Calculated properties

1. Ba2SeO5 (I4mm): r2SCAN with independent particles and HSE06's gap, at long wavelengths long-wavelength birefringence in the independent-particle approximation 0.055, n(0) (IPA) 1.80
2. trigonal Al4Ca3Si6 (No. 164): r²SCAN volumetric mass density 2.41 g/cc, energy relative to the most stable decomposition products 17 meV/atom, cohesive energy 4.10 eV/atom, N(EF) 0.12 per eV per atom
3. MgZnS2 (P-4m2): r2SCAN+rVV10 average volume per atom 21 Å^3/atom
4. tetragonal Zr2Fe2Ca3SiO12 (No. 142): r2SCAN+U, with HSE06's ε∞ static εr 14
5. Cr23C6-type Al3Co20B6: r2SCAN+DMFT at 600 K with a fixed double counting, paramagnetic, with an assumed rate for phonons dc resistivity ρ at T = 600 K (DMFT) 89 μΩ·cm
6. Ag2CdGeSe4 (Pc): r²SCAN optical permittivity ε_opt 7.94
7. rhombohedral AlZnPS (No. 160): GGA-PBEsol volumetric mass density 3.25 g/cc, energy relative to the most stable decomposition products -7 meV/atom
8. B20 ReSi: r²SCAN calculated VBM–CBM gap 0.0 eV [experiment: band gap 0 eV (FeSi type, a metal, no gap)]